Simulation summary

DFT (PBEsol) predicts that gold tin antimonide (AuSn2Sb) (space group #12) has a DOS near E_F (about ±0.4 eV) of 0.456 states/eV per atom.
MS0 gives hafnium vanadium molybdenum silicide (Hf6VMoSi4) (space group #12) (remark: doubtful: the average over energy may be far from the value at the Fermi level itself, and can even change the other way) a DOS near E_F (about ±0.4 eV) of 0.605 states/eV per atom.
AM05 predicts that MgY2In intermetallic (space group #71) has a DOS near E_F (about ±0.4 eV) of 0.706 states/eV per atom.
SOGGA predicts that Sc3Pt2Al intermetallic (space group #71) has a DOS near E_F (about ±0.4 eV) of 0.614 states/eV per atom.
r2SCAN meta-GGA gives Al3Se2S2 (space group C2/m) a DOS near E_F (about ±0.4 eV) of 0.190 states/eV per atom and a highest zone-center phonon frequency of the computed cell of 390.1 cm-1.
DFT-LDA gives Nb11Os intermetallic (space group #71) a DOS near E_F (about ±0.4 eV) of 1.119 states/eV per atom.
MS-PBEl predicts that Ta5Cu intermetallic (space group #10) has a DOS near E_F (about ±0.4 eV) of 0.758 states/eV per atom.
SG4 gives hafnium tungsten silicide (HfWSi) (space group #62) a DOS near E_F (about ±0.4 eV) of 0.401 states/eV per atom.